| Formula | System | Functional | Remark | Result |
|---|---|---|---|---|
| interstitial O near the interface of amorphous HfO2 on amorphous In3GaZn2O8 | 5.1 Å into the amorphous HfO2 from interface 1, bonded to 2 Hf + 1 O at charge 0, bonded to 3 Hf at charge -2 | HSE06 hybrid DFT | one site in one model; this method missed its lab check | 17O isotropic hyperfine interaction at the main spin-bearing atom, charge state -1 -54.0 MHz |
| interstitial O near the SiO2/4H-SiC interfaces on both polar faces (model 3) | 2.8 Å into the amorphous SiO2 from interface 1, the Si face, (0001), of 4H-SiC against SiO2, bonded to 2 Si at charge 0, bonded to 2 Si at charge -2 | HSE06 hybrid DFT | one site in one model; this method missed its lab check | 17O isotropic hyperfine interaction at the main spin-bearing atom, charge state -1 -42.4 MHz |
| O vacancy beside 2 Al dopants that replace 2 Hf near the m-HfO2(001)/amorphous SiO2 interface | 0.2 Å into the monoclinic HfO2 from interface 1 | HSE06 hybrid DFT | one site in one model; this method missed its lab check | 17O isotropic hyperfine interaction at the main spin-bearing atom, charge state +1 -42.7 MHz |
| O interstitial near the amorphous Al2O3/bixbyite In2O3(001) interface | 2.7 Å into the amorphous Al2O3 from interface 2, bonded to 1 Al + 1 In + 1 O at charge +2, bonded to 3 Al at charge -2 | HSE06 hybrid DFT | one site in one model; its depth differs with its charge; this method missed its lab check | 17O isotropic hyperfine interaction at the main spin-bearing atom, charge state +1 -53.2 MHz |
| C replacing O, plus added H, near the interface of an amorphous HfO2 layer on amorphous InGaZnO4 | 3.7 Å into the amorphous InGaZnO4 from interface 2 | HSE06 hybrid DFT | one site in one model; this method missed its lab check | 17O isotropic hyperfine interaction at the main spin-bearing atom, charge state +4 -24.1 MHz |
| oxygen interstitial (O_i) in the vicinity of the monolayer WSe2/a-HfO2 interface | 0.1 Å into the monolayer WSe2 from interface 1, bonded to 1 Hf + 1 Se at charge 0, bonded to 3 Hf at charge -2 | HSE06+D3(BJ) | one site in one model; this method missed its lab check | 17O isotropic hyperfine interaction at the main spin-bearing atom, charge state -1 -135.7 MHz |
| C_Hf near the a-HfO2/a-InGaZn4O7 interface | 1.2 Å into the amorphous HfO2 from interface 1, at a site bonded to 5 O | HSE06 hybrid DFT | one site in one model; this method missed its lab check | 17O isotropic hyperfine interaction at the main spin-bearing atom, charge state +1 -43.4 MHz |